Calculated properties

1. Mo Σ11(113) grain boundary with C at interstitial site 2: r2SCAN (VASP, on a learned potential's structure, cutoff ev: 450, mesh ang: 32, semicore: True) segregation energy normalized by the number of defects -1.98 eV, interfacial energy of the grain boundary 1.09 J/m^2